First-principles data

| Compound | Space group | experimental value | Method | Wave-like tunneling fraction of the lattice thermal conductivity at 300 K from the Boltzmann transport equation with r2SCAN [%] | κph anisotropy (most conductive over least conductive direction) at T = 300 K in r2SCAN | Smallest principal value of the lattice thermal conductivity tensor at 300 K calculated with the r²SCAN functional [W/m-K] | Mean fractional phonon linewidth ⟨Γ/ω⟩ at T = 300 K from r²SCAN [%] | r2SCAN BTE lattice thermal conductivity at 300 K, averaged over x, y and z [W/m-K] |
|---|---|---|---|---|---|---|---|---|
| open-framework Si (Si24) | Cmcm | Si (diamond, Fd-3m): thermal conductivity = 148 W/(m K) | Boltzmann equation in r2SCAN | 0.22 | 2.58 | 35.68 | 0.3 | 64.36 |